DFT results

1. C2 Ca1 Hf1 Ni2 (No. 115), ε_biax = -2% in the (001) plane: DFT-PBE (remark: doubtful) energy relative to the unstrained cell 14.39 meV/atom
2. Fe1 Ni1 Si2 (No. 4), uniaxially strained by +3% along [100], zero transverse strain: SevenNet-0 (machine-learned potential) energy relative to the unstrained cell 7.202 meV/atom, uniaxial stress, positive in tension 6.509 GPa
3. Au1 Ge1 Lu1 (No. 186), -1% axial strain in the [0001] direction: DFT-PBEsol energy relative to the unstrained cell 0.889 meV/atom, uniaxial stress, positive in tension -1.334 GPa
4. Hf1 Ir1 Si4 Ti2 (No. 6), ε_biax = +1.2% in the (001) plane: MACE-MPA-0 (machine-learned potential) energy relative to the unstrained cell 2.361 meV/atom, mean in-plane stress, positive in tension 2.084 GPa
5. LiRh (P-6m2), -2% biaxial strain in the (0001) plane: SevenNet-l3i5 (machine-learned potential) energy relative to the unstrained cell 14.23 meV/atom, mean in-plane stress, positive in tension -9.005 GPa
6. Cl6 Cs2 Pb1 Sn1 (No. 123), +2% biaxial strain in (001), no Poisson relaxation: DFT-PBEsol energy relative to the unstrained cell 4.519 meV/atom, mean in-plane stress, positive in tension 1.210 GPa
7. Cd1 In2 O6 Zn2 (No. 160), ε_biax = +1.6% in the (11-20) plane: SevenNet-l3i5 (machine-learned potential) energy relative to the unstrained cell 3.568 meV/atom, mean in-plane stress, positive in tension 2.561 GPa
8. Cd1 O3 Sn2 (No. 12), -2.4% axial strain in the [010] direction: PET-OMAD-S (machine-learned potential) energy relative to the unstrained cell 4.497 meV/atom, uniaxial stress, positive in tension -3.436 GPa
9. Al2 La1 Lu1 O6 (No. 121), +2% axial strain in the [110] direction: DFT-PBE energy relative to the unstrained cell 2.887 meV/atom, uniaxial stress, positive in tension 4.251 GPa
10. SiSn (Pmma), -3.6% biaxial strain in the (100) plane, other dimensions held: PET-MAD-S 1.6 (machine-learned potential) energy relative to the unstrained cell 33.28 meV/atom, mean in-plane stress, positive in tension -5.918 GPa
11. HgMg3S2Se2 (P3m1), -1% biaxial strain in the (11-20) plane: DFT (LDA) energy relative to the unstrained cell 1.048 meV/atom, mean in-plane stress, positive in tension -0.664 GPa
12. Si2GeO6 (C222), +1% biaxial strain in the (010) plane: PBE+D3(BJ) energy relative to the unstrained cell 1.546 meV/atom, mean in-plane stress, positive in tension 1.705 GPa
13. Mo1 N6 W5 (No. 44), ε_biax = +3% in the (001) plane: PET-OMAD-S (machine-learned potential) energy relative to the unstrained cell 33.26 meV/atom, mean in-plane stress, positive in tension 18.07 GPa
14. O6 Sn1 Sr2 Ti1 (No. 87), +2% axial strain in the [110] direction: DFT-PBE energy relative to the unstrained cell 3.239 meV/atom, uniaxial stress, positive in tension 4.106 GPa
15. wurtzite MgTe (P63mc), -4.5% biaxial strain in the (0001) plane, other dimensions held: DFT-PBE energy relative to the unstrained cell 38.12 meV/atom, mean in-plane stress, positive in tension -4.246 GPa
16. O2 Si1 (No. 180), +1.5% axial strain in the [1-100] direction: non-SCC DFTB (tight binding) energy relative to the unstrained cell 1.137 meV/atom, uniaxial stress, positive in tension 1.895 GPa
17. rock-salt ZnO (No. 225), [110], [001] shear strain component = +4.5%: DFT-r2SCAN energy relative to the unstrained cell 6.001 meV/atom, shear stress 4.275 GPa
18. CsRbSnI6 (F-43m), +2.25% uniaxial strain along [111]: DFT-PBEsol energy relative to the unstrained cell 1.140 meV/atom, uniaxial stress, positive in tension 0.383 GPa
19. Pt2Ni2SiGe3 (Pm), -3% biaxial strain in the (001) plane: PET-OMat-S (machine-learned potential) energy relative to the unstrained cell 17.66 meV/atom, mean in-plane stress, positive in tension -6.312 GPa
20. Fe3CoNi8 (Pmmm), -3.6% biaxial strain in the (001) plane, other dimensions held: MACE-MPA-0 (machine-learned potential) energy relative to the unstrained cell 47.45 meV/atom, mean in-plane stress, positive in tension -21.23 GPa
21. Ta6 Ti1 (No. 148), +2.25% biaxial strain in (0001), no Poisson relaxation: EAM (force field) energy relative to the unstrained cell 21.16 meV/atom, mean in-plane stress, positive in tension 7.910 GPa
22. HfPtSi2 (Pmn21), -3.6% biaxial strain in the (001) plane, other dimensions held: PET-OMAD-S (machine-learned potential) energy relative to the unstrained cell 55.28 meV/atom, mean in-plane stress, positive in tension -17.75 GPa
23. Ga1 In1 S2, 2D form, uniaxial strain of +1% parallel to the shortest primitive vector: CHGNet 0.3.0 (machine-learned potential) energy relative to the unstrained cell 0.298 meV/atom, uniaxial stress, positive in tension 0.323 N/m
24. trigonal Te (No. 152), -1.2% axial strain in the [1-100] direction: DFT-PBE energy relative to the unstrained cell 0.331 meV/atom, uniaxial stress, positive in tension -0.233 GPa
25. Ag1 Fe1 Ga4 Se8 (No. 5), [010], [100] shear strain component = +6.75%: PET-OMat-S (machine-learned potential) energy relative to the unstrained cell 8.466 meV/atom, shear stress 1.575 GPa
26. Co1 Ni3 Si8 (No. 47), ε_biax = +1% in the (001) plane: PET-MAD-S 1.6 (machine-learned potential) energy relative to the unstrained cell 2.410 meV/atom, mean in-plane stress, positive in tension 2.952 GPa
27. Bi4 Ge1 Te7 (No. 164), -2.25% axial strain in the [1-100] direction: rVV10 energy relative to the unstrained cell 2.671 meV/atom, uniaxial stress, positive in tension -1.090 GPa
28. Al1 Ga3 N4 (No. 156), +1% axial strain in the [0001] direction: PET-OMat-S (machine-learned potential) energy relative to the unstrained cell 1.139 meV/atom, uniaxial stress, positive in tension 3.273 GPa
29. sinoite (Si2N2O), [001], [100] shear strain component = +4.5%: PET-OMat-S (machine-learned potential) energy relative to the unstrained cell 4.571 meV/atom, shear stress 2.677 GPa
30. Cr1 H2 Sc1 (No. 47), uniaxially strained by +2% along [001], zero transverse strain: MACE-MPA-0 (machine-learned potential) energy relative to the unstrained cell 1.808 meV/atom, uniaxial stress, positive in tension 2.699 GPa
31. Cu3 Nb1 S2 Se2 (No. 35), ε_biax = -0.5% in the (001) plane: MACE-MPA-0 (machine-learned potential) energy relative to the unstrained cell 0.321 meV/atom, mean in-plane stress, positive in tension -0.462 GPa
32. Ca1 F6 Mg1 Rb2 (No. 225), +1% axial strain in the [001] direction: PET-OMat-S (machine-learned potential) energy relative to the unstrained cell 0.429 meV/atom, uniaxial stress, positive in tension 0.857 GPa